First-principles data

- EuPt4Ge12 in Im-3: r²SCAN states at Fermi level with spin-orbit coupling 0.53 per eV per atom
- Mn-Fe-Sn compound MnFeSn4 in I422: r²SCAN states at Fermi level with spin-orbit coupling 0.46 per eV per atom